{"compound": "oxygen interstitial close to the amorphous SiO2/amorphous InGaZnO4 interface", "system": "in a-InGaZnO4, 4.7 Å from interface 1, bonded to 1 In, 1 O and 1 Zn for q = +2, to 1 Ga, 1 In and 1 Zn for q = -2", "method": "HSE06", "remark": "one site in one model; a metastable level; not converged with the cell's size; this method missed its lab check", "thermodynamic charge-state transition energy (-1/-2) measured from the valence band top of amorphous InGaZnO4 [eV]": 1.32, "conduction band minimum of amorphous InGaZnO4 minus the (-1/-2) charge transition level [eV]": 1.31, "thermodynamic charge-state transition energy (-1/-2) measured from the valence band top of amorphous SiO2 [eV]": 1.68, "conduction band minimum of amorphous SiO2 minus the (-1/-2) charge transition level [eV]": 5.79}